LDA run on WCoPt [Imm2] finished: DOS within ~0.4 eV of EF = 0.904 states/eV per atom
r²SCAN+D3(BJ) run on ordered Sn0.3125Ge0.375Si0.3125 [P3m1, trigonal], neutral missing tin atom (VSn) (next to 3 Ge and 1 Si), 64-atom cell finished: DOS within ~0.4 eV of EF = 0.138 states/eV per atom
r²SCAN run on Cu5Sb [C2/m] finished: DOS within ~0.4 eV of EF = 0.258 states/eV per atom
r²SCAN run on Rh2Pt [P-3m1, trigonal], silver-on-platinum substitution (AgPt), 1 in 9 finished: DOS within ~0.4 eV of EF = 1.466 states/eV per atom
SG4 run on Ti12In3Sn [Pmmm, orthorhombic], cadmium-on-indium substitution (CdIn) (site 1 of 2), 1 in 6 finished: DOS within ~0.4 eV of EF = 1.446 states/eV per atom
HISS run on RhCo8 [I4/mmm, tetragonal], neutral rhodium-on-cobalt antisite defect (RhCo) (next to 11 Co and 1 Rh), 27-atom cell (remark: doubtful: the cells may be in different spin or electronic states, so their differences needn't come from the stated change) finished: DOS within ~0.4 eV of EF = 0.227 states/eV per atom, spin polarization near the Fermi level = 1.22 %, net magnetic moment of the simulation cell (spin only) = 48.05 Bohr magnetons, highest spin moment of any atom = 2.225 Bohr magnetons
mBEEF run on NbIr2Rh [P4/mmm], neutral Ir-on-Nb antisite, 32-atom cell finished: DOS within ~0.4 eV of EF = 0.620 states/eV per atom
SG4 run on UCo3 [R-3m, rhombohedral], niobium-on-uranium substitution (NbU) (20-fold site), 11.1% Nb finished: DOS within ~0.4 eV of EF = 1.533 states/eV per atom